Ti2HgO (R-3m); r²SCAN; net spin moment: 0.00 μB/atom